Calculated properties

* hexagonal CuYZn in P-62m: r²SCAN N_4d(EF) of Y in states/(eV·Y atom) 1.00, N_3d(EF) of Cu in states/(eV·Cu atom) 0.085, N_3d(EF) of Zn in states/(eV·Zn atom) 0.009
* monoclinic Fe3Zn22 in C2/m: r²SCAN N_3d(EF) of Fe in states/(eV·Fe atom) 0.89, N_3d(EF) of Zn in states/(eV·Zn atom) 0.006
* La2Ir3Al9 in C2/c: r²SCAN N_5d(EF) of La in states/(eV·La atom) 0.64, N_4f(EF) of La in states/(eV·La atom) 0.070, N_5d(EF) of Ir in states/(eV·Ir atom) 0.30, N_3p(EF) of Al in states/(eV·Al atom) 0.24
* Sr2Ni3P3 in Immm: r²SCAN N_4d(EF) of Sr in states/(eV·Sr atom) 0.19, N_3d(EF) of Ni in states/(eV·Ni atom) 0.67, N_3p(EF) of P in states/(eV·P atom) 0.31
* orthorhombic La3Ni8Zn3 in Immm: r²SCAN N_5d(EF) of La in states/(eV·La atom) 0.65, N_4f(EF) of La in states/(eV·La atom) 0.058, N_3d(EF) of Ni in states/(eV·Ni atom) 0.58, N_3d(EF) of Zn in states/(eV·Zn atom) 0.012
* K3SnAs3 in Cm: r2SCAN+rVV10 N_5s(EF) of Sn in states/(eV·Sn atom) 0.009, N_5p(EF) of Sn in states/(eV·Sn atom) 0.047, N_4s(EF) of As in states/(eV·As atom) 0.029, N_4p(EF) of As in states/(eV·As atom) 0.21
* orthorhombic Mo3Nb2Ti3 in Immm: r²SCAN N_3d(EF) of Ti in states/(eV·Ti atom) 1.18, N_4d(EF) of Nb in states/(eV·Nb atom) 1.01, N_4d(EF) of Mo in states/(eV·Mo atom) 1.03
* Sc5AlSb2 in I4/mcm: r²SCAN N_3d(EF) of Sc in states/(eV·Sc atom) 0.89, N_3p(EF) of Al in states/(eV·Al atom) 0.18, N_5s(EF) of Sb in states/(eV·Sb atom) 0.007, N_5p(EF) of Sb in states/(eV·Sb atom) 0.064
* BaEuZnS3 in Cmcm: r2SCAN+rVV10 N_5d(EF) of Ba in states/(eV·Ba atom) 0.034, N_5d(EF) of Eu in states/(eV·Eu atom) 0.025, N_4f(EF) of Eu in states/(eV·Eu atom) 1.10, N_3d(EF) of Zn in states/(eV·Zn atom) 0.001, N_3p(EF) of S in states/(eV·S atom) 0.010
* monoclinic AsBi2SeSr6 in P2_1/c: r2SCAN+rVV10 N_4d(EF) of Sr in states/(eV·Sr atom) 0.30, N_6s(EF) of Bi in states/(eV·Bi atom) 0.012, N_6p(EF) of Bi in states/(eV·Bi atom) 0.087, N_4s(EF) of As in states/(eV·As atom) 0.007, N_4p(EF) of As in states/(eV·As atom) 0.034, N_4p(EF) of Se in states/(eV·Se atom) 0.018
* tetragonal Au6CaGa in P4/mmm: r²SCAN N_3d(EF) of Ca in states/(eV·Ca atom) 0.27, N_5d(EF) of Au in states/(eV·Au atom) 0.089, N_4s(EF) of Ga in states/(eV·Ga atom) 0.095, N_4p(EF) of Ga in states/(eV·Ga atom) 0.57
* orthorhombic In4LaY3 in Pmma: r²SCAN N_5d(EF) of La in states/(eV·La atom) 0.73, N_4f(EF) of La in states/(eV·La atom) 0.080, N_4d(EF) of Y in states/(eV·Y atom) 0.66, N_5s(EF) of In in states/(eV·In atom) 0.046, N_5p(EF) of In in states/(eV·In atom) 0.19